Computed values

r2SCAN gives Be2Zn3S2Se3 (R3m, rhombohedral) a hole effective mass (harmonic mean over directions) of 0.393 m_0.
MGGAC gives TlCdPCl6 (P312, trigonal) a hole effective mass (harmonic mean over directions) of 1.036 m_0.
r2SCAN+rVV10 predicts that CdPbBr6 (R-3, rhombohedral) has a hole effective mass (harmonic mean over directions) of 0.584 m_0.
mTASK gives CsKTlTaSe4 (I222, orthorhombic) (remark: doubtful) a hole effective mass (harmonic mean over directions) of 1.581 m_0.
LDA gives Al4Se3S3 (Cm, monoclinic) (remark: doubtful) a hole effective mass (harmonic mean over directions) of 0.641 m_0.
MS2 predicts that Cs2PdPt2Se4 (Fmmm, orthorhombic) has a hole effective mass (harmonic mean over directions) of 1.084 m_0.
r2SCAN predicts that BeMgSn2As4 (I-4, tetragonal) has a hole effective mass (harmonic mean over directions) of 0.178 m_0.
HSE06 predicts that Mg4VO5 (I4/m, tetragonal) (remark: not the ground state; doubtful) has a hole effective mass (harmonic mean over directions) of 2.565 m_0.
PBEsol predicts that LuInSi2O7 (C2, monoclinic) has a hole effective mass (harmonic mean over directions) of 2.727 m_0, an isotropic shear modulus μ (Hill approximation) of 62.88 GPa, a polycrystalline Young's modulus (Hill) of 166.1 GPa, a max. Γ phonon freq. (computed cell) of 1092 1/cm, a mixing enthalpy with respect to C2/m In2Si2O7 and C2/m Lu2Si2O7 of 5.441 meV/atom and a Voigt-Reuss-Hill Poisson ratio ν_VRH of 0.321.
LDA gives CaGeF6 (Fm-3m, cubic) (remark: doubtful) a hole effective mass (harmonic mean over directions) of 4.421 m_0.
r2SCAN predicts that Sr4BaTe5 (I4/mmm, tetragonal) has a hole effective mass (harmonic mean over directions) of 0.395 m_0.
SG4 predicts that Al2S2BrI (Pmm2, orthorhombic) (remark: doubtful) has a hole effective mass (harmonic mean over directions) of 0.456 m_0.
LDA (VWN) gives Ti3Pt3Ge2Si (I-4m2) a hole effective mass (harmonic mean over directions) of 0.680 m_0.
LDA predicts that NaLi2AuI4 (I-42m, tetragonal) has a hole effective mass (harmonic mean over directions) of 0.910 m_0.
PBEsol predicts that CuAgZnGeS4 (I-4, tetragonal) has a hole effective mass (harmonic mean over directions) of 0.205 m_0, an isotropic shear modulus μ (Hill approximation) of 27.51 GPa, a polycrystalline Young's modulus (Hill) of 73.84 GPa, a stiffness matrix element C11 of 99.65 GPa and a stiffness matrix element C12 of 65.74 GPa.
PBEsol predicts that TaAlSeCl4 (C2, monoclinic) has a hole effective mass (harmonic mean over directions) of 0.385 m_0.
r2SCAN gives K2NbAsO6 (Fm-3m, cubic) (remark: doubtful) a hole effective mass (harmonic mean over directions) of 1.365 m_0.
rSCAN gives Ca3SeC3 (Cmmm, orthorhombic) a hole effective mass (harmonic mean over directions) of 0.909 m_0.
LDA gives Cs2Li4BrCl5 (I-42m, tetragonal) a hole effective mass (harmonic mean over directions) of 1.370 m_0 and a mixing enthalpy with respect to P-4m2 CsLi2Br3 and P-4m2 CsLi2Cl3 of 6.948 meV/atom.
LDA predicts that Ag3InAl2Se6 (I-4) has a hole effective mass (harmonic mean over directions) of 0.284 m_0.
LDA predicts that MgZn3F8 (Immm, orthorhombic) (remark: doubtful) has a hole effective mass (harmonic mean over directions) of 1.847 m_0.
LDA predicts that RbLi2As (Fm-3m) has a hole effective mass (harmonic mean over directions) of 0.237 m_0.
PBEsol predicts that LaAlTa2O8 (P2/m, monoclinic) has a hole effective mass (harmonic mean over directions) of 2.279 m_0, an isotropic shear modulus μ (Hill approximation) of 78.07 GPa, a polycrystalline Young's modulus (Hill) of 204.4 GPa, a Voigt-Reuss-Hill Poisson ratio ν_VRH of 0.309 and a longitudinal acoustic velocity (polycrystalline average) of 6.173 km s⁻¹.
r2SCAN+rVV10 gives K2CaCdSb2 (P-4m2, tetragonal) (remark: doubtful) a hole effective mass (harmonic mean over directions) of 0.380 m_0.
r2SCAN+D3(BJ) gives Hg4Te3Se (Pm, monoclinic) a hole effective mass (harmonic mean over directions) of 0.149 m_0, a max. Γ phonon freq. (computed cell) of 171.9 1/cm and a mixing enthalpy with respect to Pnma HgSe and Pnma HgTe of 6.453 meV/atom.
PBEsol gives BeZnSn2N4 (I-4) a hole effective mass (harmonic mean over directions) of 0.217 m_0, an isotropic shear modulus μ (Hill approximation) of 79.01 GPa, a polycrystalline Young's modulus (Hill) of 202.8 GPa, a stiffness matrix element C11 of 210.1 GPa and a stiffness matrix element C12 of 126.8 GPa.
PBEsol gives Zn2Cd3Te5 (I-4m2) a hole effective mass (harmonic mean over directions) of 0.155 m_0, an isotropic shear modulus μ (Hill approximation) of 17.14 GPa, a polycrystalline Young's modulus (Hill) of 45.57 GPa, a stiffness matrix element C11 of 71.53 GPa and a stiffness matrix element C12 of 24.17 GPa.
LDA predicts that PbCd2Se3 (Imm2, orthorhombic) (remark: doubtful) has a hole effective mass (harmonic mean over directions) of 0.890 m_0.
PBEsol predicts that YMoN3 (P21/m) (remark: doubtful) has a hole effective mass (harmonic mean over directions) of 0.720 m_0.
r2SCAN gives Cd4SSeTe2 (Cm, monoclinic) a hole effective mass (harmonic mean over directions) of 0.220 m_0.
PBEsol gives CaRhO6Br (P312, trigonal) a hole effective mass (harmonic mean over directions) of 1.265 m_0, an isotropic shear modulus μ (Hill approximation) of 55.21 GPa, a polycrystalline Young's modulus (Hill) of 141.1 GPa, a stiffness matrix element C11 of 243.4 GPa and a stiffness matrix element C12 of 103.6 GPa.
r2SCAN+D3(BJ) predicts that ScSb3Se4Te2 (Cm, monoclinic) has a hole effective mass (harmonic mean over directions) of 0.527 m_0.